Computed values

rev-vdW-DF2//r2SCAN+rVV10 predicts that SiH(NMe2)3 adsorbed on Ge(100)-(2×1), with one OH and one H on each dimer, and every OH on the same side of the row (coverage 0.78 per nm², intact) (remark: not checked against measurements; at best metastable, as a reacted form is lower in r2SCAN+rVV10) has an E_slab+ads − E_slab − E_ads,free of -0.79 eV.
HSE06 gives the hydrogen–tantalum complex (H_i–Ta_Hf) in ordered Hf0.5Zr0.5O2 (space group Pc, monoclinic) (polar orthorhombic phase, Hf and Zr in alternate (001) planes, charge -1, spin 1/2, about C1 symmetry, nucleus: Zr with 7 O at 2.03 to 2.27 Å, 3.42 Å from the atom with the most spin) a local spin population from Voronoi analysis of 0.009 electrons, an integrated s spin density inside the atomic PAW sphere of 0.003 electrons and an integrated d spin density inside the atomic PAW sphere of 0.007 electrons.